* V3Mo, slab cut parallel to the (100) plane, around 9 Å thick, {100} surface in the parent cubic setting, substitutional Cr on the outermost V sites: DFT-PBEsol work function 3.82 eV
* PdZrSb2, slab cut parallel to the (100) plane, ~8 Å thick, indexed on the ordered crystal's axes, outermost Sb replaced by Bi: DFT-PBEsol work function 4.16 eV